DFT results

* Cr₃Ti₂WO₁₆ (P1̄, no. 2): r2SCAN+rVV10 energy of formation -2.3 eV/atom
* La₄CuGaAs₂F₂ (C2/m, no. 12): DFT (r2SCAN) energy of formation -2.1 eV/atom
* Lu₂Ru₂Sn (C2/c, no. 15): DFT (r2SCAN) energy of formation -0.5 eV/atom
* BaAl4S7 (Pmn21): DFT (r2SCAN) energy of formation -1.5 eV/atom
* Sr₆Pb₁₂(OH)₄S₁₅I₂ (C2/m, no. 12): vdW-DF3-opt2 energy of formation -1.2 eV/atom
* Ho₂Ni₂Cu (Immm, no. 71): DFT (r2SCAN) energy of formation -0.4 eV/atom
* lanthanum pentaphosphate (LaP₅O₁₄) (P2₁/c, no. 14): DFT (r2SCAN) energy of formation -2.5 eV/atom
* SrHgS₂ (Pnnm, no. 58): DFT (r2SCAN) energy of formation -1.4 eV/atom